Simulation summary

Within DFT-PBE, Ti2Pt3Se10 [P-3m1] (remark: doubtful: it includes the strain energy of another functional's geometry) is found to have a formation energy per atom of -0.6 eV atom⁻¹. Within DFT-PBE, In2AlNSb2 [C2/m] is found to have a DOS within ~0.4 eV of EF of 0.362 states/eV per atom.